{"compound": "reaction Ru(acac)(CO)* → Ru(acac)* + CO* on Al/Ru-terminated RuAl(110)", "system": "acac: acetylacetonate", "method": "RPBE//rev-vdW-DF2", "remark": "this method puts whole depositions too far uphill", "energy change of the surface reaction, each species adsorbed on its own [eV]": -0.27}
{"compound": "a single Cu adatom on Al(111) with Pb in a quarter of its top layer", "method": "DFT-PBEsol", "remark": "not checked against measurements; the adatom is metastable, as it's lower once it enters or rearranges the surface; the added element's arrangement is assumed", "lowest hopping diffusion barrier [eV]": 0.728, "adatom–substrate atom exchange barrier [eV]": 0.537}